formula & space group & system & theory & remark & defect formation energy [eV] \\
\hline
cubic caesium cadmium chloride & #221 & neutral H(i) defect, 35-atom cell, chemical potentials of the pure elements & r²SCAN & - & 2.1 \\
Pb2Sn2Se3Te & #47 & neutral v(Te) defect, 32-atom cell, chemical potentials of the pure elements & PET-OMat-S (machine-learned potential) & - & 1.8 \\
Ti2Pd9Ge & P4/mmm & neutral Ge vacancy, 48-atom cell, from the pure elements & r2SCAN+D3(BJ) & - & 2.1 \\
Nb2MoGa2 & #127 & neutral O(i) defect, 30-atom cell, chemical potentials of the pure elements & r2SCAN+D3(BJ)-ATM & - & -2.4 \\
Li2AgMnCl6 & #1 & neutral Mn(Li) defect (site 2 of 2), 30-atom cell, chemical potentials of the pure elements & PET-OMat-S (machine-learned potential) & - & 1.3 \\
In3GaAs3Sb & #1 & neutral As(i) defect, 32-atom cell, chemical potentials of the pure elements & PET-OMat-S+D3(BJ) (machine-learned potential) & - & 1.7 \\
Y5SiSe4 & I4/m & neutral Se interstitial, 30-atom cell, from the pure elements & HSE06 & doubtful: it includes the strain energy of another functional's geometry & 1.7 \\
Pt5Ni3Si8 & #6 & neutral v(Si) defect (site 6 of 8), 32-atom cell, chemical potentials of the pure elements & PET-OMAD-S (machine-learned potential) & - & 1.2 \\
NaBaHgBi & #216 & neutral v(Hg) defect, 32-atom cell, chemical potentials of the pure elements & PET-MAD-S 1.6 (machine-learned potential) & - & 0.1 \\
Ga3Al5N7P & #156 & neutral Al(Ga) defect (site 1 of 3), 48-atom cell, chemical potentials of the pure elements & r²SCAN & - & -1.9 \\
Y2RuNiGa4 & #38 & neutral H(i) defect, 32-atom cell, chemical potentials of the pure elements & PET-OMat-S (machine-learned potential) & - & -0.2 \\
TaCo7 & #225 & neutral Co(Ta) defect, 32-atom supercell, Ta-rich conditions & r²SCAN & - & -0.4 \\
BeV2O6 & #5 & neutral vanadium self-interstitial, 36-atom cell, chemical potentials of the pure elements & r2SCAN+D3(BJ)-ATM & doubtful: it includes the strain energy of another functional's geometry & -3.1 \\
Ti3Ta2Al2C3 & #166 & neutral Al(Ti) defect (6-fold site), 40-atom cell, chemical potentials of the pure elements & r²SCAN & - & 2.9 \\
CsLaTe2 & #194 & neutral v(Cs) defect, 32-atom cell, chemical potentials of the pure elements & r2SCAN+D4 & - & 3.5 \\
Ba2ZrPdO6 & #225 & neutral v(Zr) defect, 40-atom cell, chemical potentials of the pure elements & SevenNet-l3i5 (machine-learned potential) & - & 12.9 \\